Simulation summary

Calculations on a neutral Ta vacancy in Ti2TaNbC4 in R-3m (32-atom cell) with PBEsol+DMFT yield a largest long-lived d-shell local moment in the paramagnetic state of 0.042 Bohr magnetons and a maximum instantaneous local moment of a d shell of 1.642 Bohr magnetons.

With r2SCAN meta-GGA, we obtain for rhombohedral YNi2Cu in R-3m, #166 a calculated band gap Eg of 0.0 eV.

Calculations on N_P (site 1 of 2) in trigonal Ga6P5As in P31m, #157 (1-in-15 replacement) with HSE06 hybrid DFT yield a calculated widest band gap in the vicinity of the Fermi level of 1.373 eV and a calculated energy gap between occupied and unoccupied states of 1.373 eV.

Calculations on As_N (site 2 of 6) in trigonal TaW4MoN6 in P3m1, #156 (1-in-24 replacement) with r2SCAN meta-GGA yield a lattice parameter along the a axis of 3.003 Å, a lattice constant c of 18.72 Å, an average bond length at the dopant site (4 nearest neighbors) of 2.538 Å and a volume change per atom of 2.328 %.

With r2SCAN meta-GGA, we obtain for Mg3MnO4 in Cmmm a maximum site-projected spin moment of 4.342 Bohr magnetons.

With r2SCAN meta-GGA, we obtain for the tetragonal Ti3Ni5(110) surface in P4/mmm, #123 (t_film = 10.8 Å) a workfunction of 4.3 eV.

With DFT (PBEsol), we obtain for Rh substituting for Ir in Ti2CrIr in Fm-3m (1 in 8) a N(E) within ~0.4 eV of EF of 0.898 states/eV per atom, a spin polarization near the Fermi level of -34.18 %, a total spin magnetic moment of the cell of 4.97 Bohr magnetons and a maximum site-projected spin moment of 0.782 Bohr magnetons.

Calculations on Pt_Ir in rhombohedral RuIrNi2Al4 in R-3m, #166 (1-in-4 replacement) with r2SCAN+SOC yield a N(E) within ~0.4 eV of EF of 0.471 states/eV per atom.

With r2SCAN meta-GGA, we obtain for V_Ir^0 in cubic ScIrBi in F-43m, #216 (24-atom supercell) a N(E) within ~0.4 eV of EF of 0.737 states/eV per atom.

Calculations on a neutral In vacancy (site 5 of 5) in In5Al3As8 in Pm (32-atom cell, from the pure elements) with HSE06 hybrid DFT (remark: doubtful: it includes the strain energy of another functional's geometry) yield a formation enthalpy of 4.2 eV.

With DFT (PBEsol), we obtain for the (100) surface of CdZn2Te3 in Cmc21 (13.1 Å film) a conduction band minimum below the vacuum level of 3.6 eV.

With TPSS, we obtain for As_S (site 2 of 2) in trigonal Mo4S2SeTe5 in P3m1, #156 (1-in-6 replacement) (remark: doubtful: it includes the strain energy of another functional's geometry) a ΔE_sub of 1.1 eV.

With HSE06 hybrid DFT, we obtain for Y_Al^0 (5-fold site) in orthorhombic Y2PdAuAl4 in Amm2, #38 (relative to the pure elements, supercell of 32 atoms) (remark: doubtful: it includes the strain energy of another functional's geometry) a formation enthalpy of 1.8 eV.

Calculations on a neutral Nb vacancy (site 1 of 2) in TaNbAsP in Cc (32-atom cell) with HSE06 hybrid DFT yield a calculated energy gap between occupied and unoccupied states of 0.000 eV.

Calculations on orthorhombic Fe5Co6Si in Immm, #71 with r2SCAN meta-GGA yield a net magnetic moment μ of 2.1 μ_B/atom.

Calculations on rhombohedral CoAuSn4 in R-3m, #166 with SevenNet-0 (machine-learned potential) yield an average volume per atom of 23 Å³/atom.